{"formula": "Ti2VMo5", "sg": "I4/mmm", "case": "neutral Mo-on-V antisite, 32-atom cell, from the pure elements", "xc": "r2SCAN+D3(BJ)-ATM", "formation energy E_f [eV]": -0.19}
{"formula": "rhombohedral W5Mo2", "sg": "R-3m, no. 166", "case": "neutral W-on-Mo antisite (WMo), supercell of 28 atoms, under tungsten-rich conditions", "xc": "r²SCAN", "formation energy E_f [eV]": 0.00}
{"formula": "tetragonal Sr2Cu3ZnSn4", "sg": "P-4m2, no. 115", "case": "neutral Sn vacancy (VSn) (site 1 of 3), 30-atom cell, μ_i = μ_i(pure element)", "xc": "PET-OMat-S (machine-learned potential)", "formation energy E_f [eV]": 1.22}
{"formula": "orthorhombic Ti3WMo2B4", "sg": "Amm2, no. 38", "case": "neutral Mo-on-Ti antisite (MoTi) (10-fold site), 30-atom cell, μ_i = μ_i(pure element)", "xc": "AM05", "remark": "doubtful: it includes the strain energy of another functional's geometry", "formation energy E_f [eV]": 0.09}
{"formula": "cubic TiNbMo2", "sg": "Fm-3m, no. 225", "case": "neutral Nb vacancy (VNb), 32-atom cell, μ_i = μ_i(pure element)", "xc": "SG4", "remark": "doubtful: it includes the strain energy of another functional's geometry", "formation energy E_f [eV]": 4.27}
{"formula": "trigonal CsKNaP", "sg": "P-3m1, no. 164", "case": "neutral K-on-Na antisite (KNa), 32-atom cell, μ_i = μ_i(pure element)", "xc": "r²SCAN", "formation energy E_f [eV]": 0.40}
{"formula": "K2AuBr4", "sg": "P4/mmm", "case": "neutral Au vacancy, 28-atom cell, from the pure elements", "xc": "PET-OMat-S (machine-learned potential)", "formation energy E_f [eV]": 0.49}
{"formula": "rhombohedral Ti8CN4", "sg": "R-3m, no. 166", "case": "neutral Ti vacancy (VTi) (4-fold site), 26-atom cell, μ_i = μ_i(pure element)", "xc": "r²SCAN", "formation energy E_f [eV]": 4.17}
{"formula": "orthorhombic Rh2InP", "sg": "Pmmn, no. 59", "case": "neutral Rh vacancy (VRh), 32-atom cell, μ_i = μ_i(pure element)", "xc": "PBEsol", "formation energy E_f [eV]": 1.79}
{"formula": "trigonal Sr3PtIn3Sn2", "sg": "P31m, no. 157", "case": "neutral In vacancy (VIn), 27-atom cell, μ_i = μ_i(pure element)", "xc": "PBEsol", "remark": "doubtful", "formation energy E_f [eV]": 1.51}
{"formula": "tetragonal TiNi9Sb2", "sg": "P4/mmm, no. 123", "case": "neutral Ni vacancy (VNi) (site 2 of 4), 48-atom cell, μ_i = μ_i(pure element)", "xc": "HSE06", "remark": "doubtful: it includes the strain energy of another functional's geometry", "formation energy E_f [eV]": 0.61}
{"formula": "hexagonal ScRuGa", "sg": "P-62m, no. 189", "case": "neutral Ru-on-Ga antisite (RuGa) (next to 3 Ru and 6 Sc), 27-atom cell, μ_i = μ_i(pure element)", "xc": "PBEsol", "formation energy E_f [eV]": 1.61}
{"formula": "triclinic TiSn3S5Se3", "sg": "P1, no. 1", "case": "neutral Se vacancy (VSe) (site 2 of 3), 24-atom cell, μ_i = μ_i(pure element)", "xc": "optB86b-vdW", "remark": "doubtful: it includes the strain energy of another functional's geometry", "formation energy E_f [eV]": 1.20}
{"formula": "rhombohedral Be17Ta2", "sg": "R-3m, no. 166", "case": "neutral Be-on-Ta antisite (BeTa), supercell of 38 atoms, under tantalum-rich conditions", "xc": "BEEF-vdW", "remark": "doubtful: it includes the strain energy of another functional's geometry", "formation energy E_f [eV]": 2.71}
{"formula": "trigonal Ir2RhGa6", "sg": "P-3m1, no. 164", "case": "neutral Ir vacancy (VIr), 36-atom cell, μ_i = μ_i(pure element)", "xc": "HSE06", "remark": "doubtful: it includes the strain energy of another functional's geometry", "formation energy E_f [eV]": 1.37}
{"formula": "trigonal Zr3Ta3Al2C4", "sg": "P3m1, no. 156", "case": "neutral Zr vacancy (VZr) (site 1 of 3), 36-atom cell, μ_i = μ_i(pure element)", "xc": "r²SCAN", "formation energy E_f [eV]": 5.09}
{"formula": "orthorhombic W3VS6Se2", "sg": "Imm2, no. 44", "case": "neutral Se-on-W antisite (Se_{W}) (next to 6 S), 24-atom cell, μ_i = μ_i(pure element)", "xc": "TM", "remark": "doubtful: it includes the strain energy of another functional's geometry", "formation energy E_f [eV]": 4.70}
{"formula": "Nb4AlC2As", "sg": "P-6m2", "case": "neutral As vacancy, 32-atom cell, from the pure elements", "xc": "PBEsol", "formation energy E_f [eV]": 2.31}
{"formula": "hexagonal Hf4AlC2Te", "sg": "P-6m2, no. 187", "case": "neutral Al-on-Hf antisite (AlHf) (site 1 of 2), 32-atom cell, μ_i = μ_i(pure element)", "xc": "BLYP", "remark": "doubtful: it includes the strain energy of another functional's geometry", "formation energy E_f [eV]": 1.98}
{"formula": "Sc6AlSn", "sg": "P4/mmm", "case": "neutral Al-on-Sn antisite, 32-atom cell, from the pure elements", "xc": "MS0", "remark": "doubtful: it includes the strain energy of another functional's geometry", "formation energy E_f [eV]": 0.78}
{"formula": "monoclinic CsTaP2O8", "sg": "C2/m, no. 12", "case": "neutral Cs vacancy (VCs), 48-atom cell, μ_i = μ_i(pure element)", "xc": "mBEEF", "remark": "doubtful: it includes the strain energy of another functional's geometry", "formation energy E_f [eV]": 6.80}
{"formula": "ZrMoSi4C6", "sg": "Pmm2", "case": "neutral Zr vacancy, 48-atom cell, from the pure elements", "xc": "PBEsol", "formation energy E_f [eV]": 3.20}
{"formula": "hexagonal Zr5Ge4", "sg": "P6_3/mcm, no. 193", "case": "neutral Ge vacancy (VGe) (8-fold site), supercell of 36 atoms, under zirconium-rich conditions", "xc": "HSE06", "remark": "doubtful: it includes the strain energy of another functional's geometry", "formation energy E_f [eV]": -0.83}
{"formula": "tetragonal ZrTiPd14", "sg": "P4/mmm, no. 123", "case": "neutral Pd vacancy (VPd) (site 5 of 5), 32-atom cell, μ_i = μ_i(pure element)", "xc": "MACE-MPA-0 (machine-learned potential)", "formation energy E_f [eV]": 1.63}
{"formula": "cubic Sc3ZnO", "sg": "Pm-3m, no. 221", "case": "neutral Zn vacancy (VZn), 40-atom cell, μ_i = μ_i(pure element)", "xc": "r2SCAN+rVV10", "formation energy E_f [eV]": 4.20}
{"formula": "orthorhombic ScAuO3", "sg": "Cmmm, no. 65", "case": "neutral Au interstitial (Au_{i}), 30-atom cell, μ_i = μ_i(pure element)", "xc": "PBEsol", "formation energy E_f [eV]": 3.62}
{"formula": "monoclinic MgTiTa2O8", "sg": "C2, no. 5", "case": "neutral Ta vacancy (VTa) (8-fold site), 48-atom cell, μ_i = μ_i(pure element)", "xc": "r²SCAN", "formation energy E_f [eV]": 17.29}
{"formula": "tetragonal La2Ni2GeSi", "sg": "P4mm, no. 99", "case": "neutral Ge-on-Si antisite (GeSi), 24-atom cell, μ_i = μ_i(pure element)", "xc": "PBEsol", "formation energy E_f [eV]": 0.06}
{"formula": "tetragonal W2B", "sg": "I4/mcm, no. 140", "case": "neutral B vacancy (VB), supercell of 24 atoms, under tungsten-rich conditions", "xc": "PBEsol", "formation energy E_f [eV]": 1.14}
{"formula": "cubic LaYAl2", "sg": "Fm-3m, no. 225", "case": "neutral Y vacancy (VY), 32-atom cell, μ_i = μ_i(pure element)", "xc": "AM05", "remark": "doubtful: it includes the strain energy of another functional's geometry", "formation energy E_f [eV]": 2.64}
{"formula": "LaBiO2Te", "sg": "I4mm", "case": "neutral Bi-on-La antisite, 25-atom cell, from the pure elements", "xc": "LDA", "remark": "doubtful: it includes the strain energy of another functional's geometry", "formation energy E_f [eV]": 5.26}
{"formula": "tetragonal Cs2IrClBr5", "sg": "I4mm, no. 107", "case": "neutral Cs vacancy (VCs), 36-atom cell, μ_i = μ_i(pure element)", "xc": "r²SCAN", "formation energy E_f [eV]": 5.01}